When InGaZnO4 in R3m (+3% biaxial strain in the (11-20) plane, other dimensions held) is calculated with PBEsol, the direction-averaged in-plane stress σip (positive for tension) is 9.997 GPa.
We ran HSE06 on Pb₃SnSeTe₂S in Pmm2 (biaxial ε∥ = -1.6%, (001) plane) and found that its direction-averaged in-plane stress σip (positive for tension) is -1.583 GPa.
We ran PBEsol on L10 CoPt in P4/mmm (+3% biaxial strain in the (001) plane) and found that its direction-averaged in-plane stress σip (positive for tension) is 8.947 GPa.
We ran r²SCAN on Ru₂FeAl in Fm3̄m (biaxial ε∥ = +0.8%, (110) plane) (remark: not the ground state) and found that its direction-averaged in-plane stress σip (positive for tension) is 3.647 GPa.
When Au5Sn in R32 (-3% biaxial strain in the (0001) plane) is calculated with r²SCAN, the direction-averaged in-plane stress σip (positive for tension) is -5.637 GPa.
We ran LDA on Pd5PbAs in P4/mmm (-2.4% biaxial strain in the (001) plane, other dimensions held) and found that its direction-averaged in-plane stress σip (positive for tension) is -10.95 GPa.
We ran r²SCAN on Cu4AlGa2BS8 in C2 (-1.5% biaxial strain in the (001) plane, other dimensions held) and found that its direction-averaged in-plane stress σip (positive for tension) is -3.544 GPa.
We ran r²SCAN on cubic barium titanate (biaxial ε∥ = -1.6%, (001) plane) and found that its direction-averaged in-plane stress σip (positive for tension) is -6.053 GPa.
When Sr₂CuPd₃P₄ in P4̄m2 (biaxial ε∥ = -1.5%, (001) plane) is calculated with PBEsol, the direction-averaged in-plane stress σip (positive for tension) is -2.245 GPa.
We ran PBEsol on Au₂In₂Sb in P3̄m1 (biaxial ε∥ = -1%, (0001) plane) and found that its direction-averaged in-plane stress σip (positive for tension) is -0.278 GPa.
We ran PBEsol on La₆AgAuO₁₂ in C2/m (biaxial ε∥ = -3%, (001) plane) and found that its direction-averaged in-plane stress σip (positive for tension) is -8.341 GPa.
We ran PBEsol on PdNi2 in P-3m1 (+1.5% biaxial strain in the (0001) plane, other dimensions held) and found that its direction-averaged in-plane stress σip (positive for tension) is 6.802 GPa.